Calculated properties

La2O2Se (I4/mmm)
functional: r²SCAN
total (electronic + ionic) dielectric constant ε_0 for screening of a point charge: 24.3

Ba3SiO5 (I4/mcm)
functional: r²SCAN
total (electronic + ionic) dielectric constant ε_0 for screening of a point charge: 22.7

K4Na5Lu9O18 (P-3m1)
functional: r²SCAN
total (electronic + ionic) dielectric constant ε_0 for screening of a point charge: 13.3

Li2BaCaH6 (Cm)
functional: GGA-PBEsol
total (electronic + ionic) dielectric constant ε_0 for screening of a point charge: 25.5

BaSrTi2O6 (R3m)
functional: r²SCAN
total (electronic + ionic) dielectric constant ε_0 for screening of a point charge: 71.5